Calculated properties

At the r2SCAN meta-GGA level, Sr2Ru2P2N [C2/m, #12] shows an interband ε2 at 3 eV of 8.6 and an interband ε2 at 5 eV of 6.2. At the r2SCAN meta-GGA level, A15 W3Si [Pm-3n, #223] shows a lightness (L*) of 79, an a* value of -3, a CIELAB yellow-blue coordinate b* of -2 and a CIELAB chroma of 4. According to r2SCAN+rVV10, C20H16Br2CuN8O8 [P-1, #2] has a Vzz at the Cu nucleus of -10.6 ×10²¹ V/m², an asymmetry parameter of the electric field gradient at Cu of 0.13, a size of the Cu NMR quadrupolar coupling CQ of 56.5 MHz, a frequency of the uppermost Cu NQR line of 28.4 MHz, a Vzz at the Br nucleus of 76.5 ×10²¹ V/m² and an asymmetry parameter of the electric field gradient at Br of 0.32. At the r2SCAN meta-GGA level, PtCuIn4 [P4/mmm] shows a plasma frequency of 7.18 eV, a root-mean-square Fermi velocity of 11.3 ×10⁵ m/s, a ρ0 × λ of 11.3 ×10⁻¹⁶ Ω m², a lowest free-carrier plasma energy of 6.76 eV, a max. plasma freq. of 7.38 eV and a ρλ product along the best axis of 10.6 ×10⁻¹⁶ Ω m².